Computed values

MgPt₄Ni₂Pd₂ (#44) by GGA-PBEsol → E_mix (ref. MgPt₄Pd₄ and MgPt₄Ni₄, both I4/mmm) 18.46 meV/atom, Poisson's ratio (Hill) 0.324, longitudinal wave velocity of the polycrystalline aggregate 4.626 km s⁻¹, transverse elastic wave velocity in the polycrystal 2.359 km s⁻¹, Debye temperature from elastic constants 326.7 K